Computed values

compound  symmetry  system  functional  remark  result
Nb2O5  P2/m  uniaxial [010] strain of -3%, laterally clamped  PBE  -  directional harmonic mean hole mass ⟨1/mh*⟩⁻¹ 1.787 m₀; strain energy 18.50 meV per atom; uniaxial normal stress (compression negative) -13.52 GPa
Cd4HgZnS6  Cm  at 4 GPa  GLLB-SC  -  directional harmonic mean hole mass ⟨1/mh*⟩⁻¹ 0.360 m₀
AlP  R-3m  in the GaP lattice  PBE+D3(BJ)  -  directional harmonic mean hole mass ⟨1/mh*⟩⁻¹ 0.238 m₀
BN  F-43m  -  PBEsol  -  directional harmonic mean hole mass ⟨1/mh*⟩⁻¹ 0.517 m₀
Bi2FeAlO6  R-3  -  LDA+U  -  directional harmonic mean hole mass ⟨1/mh*⟩⁻¹ 1.125 m₀; maximum atom-resolved spin moment 4.194 μ_B
Al5AsP4  R3m  -  PBEsol  -  directional harmonic mean hole mass ⟨1/mh*⟩⁻¹ 0.360 m₀
BaHfO7Ti2  Imma  -  r2SCAN+rVV10  doubtful: the result may have an error that comes from the set-up or the analysis  directional harmonic mean hole mass ⟨1/mh*⟩⁻¹ 0.710 m₀
Ba4InNbO8  C2/m  +1% biaxial strain in the (100) plane  PBE  doubtful  directional harmonic mean hole mass ⟨1/mh*⟩⁻¹ 1.844 m₀